Calculations on SiCl4 on aminated m-HfO2(001) with 3.8 nm⁻² of bridging NH2 and 3.8 nm⁻² of bridging OH (undissociated, 0.95 molecules/nm²) with r2SCAN+rVV10 (remark: the surface is metastable, as it has a lower form) yield a shortest Cl_ads–Hf_surf bond distance of 2.77 angstrom, a shortest Si_ads–O_surf bond distance of 1.66 angstrom, a shortest H···Cl hydrogen-bond distance (surface N-H donor) of 2.23 angstrom and a largest change in Si-Cl bond length on adsorption of 0.316 angstrom.